Ba2SrO3 (Immm) was studied in DD-RSH-CAM with spin-orbit coupling, where its calculated energy band gap equals 4.82 eV. Within DFT-r2SCAN, Sc6Zr2O (P-3m1) is found to have a calculated energy band gap of 0.00 eV. Within r²SCANh, ZnBeTe2 (P-4m2) is found to have a calculated energy band gap of 2.58 eV. La2Si3O9 (P63/m) was studied in DFT-r2SCAN, where its calculated energy band gap equals 4.90 eV. CuZnAlTe3 (Cm) was studied in an optimally tuned hybrid with spin-orbit coupling, where its calculated energy band gap equals 1.96 eV. Within DFT-r2SCAN, ZrNi4Zn (F-43m) is found to have a calculated energy band gap of 0.00 eV. TaSbO5 (C2/c) (start: r²SCAN) was studied in GW (G₀W₀@r²SCAN), where its calculated energy band gap equals 4.85 eV. aluminate sodalite Ca4Al6O12Te was studied in r²SCANh, where its calculated energy band gap equals 4.26 eV.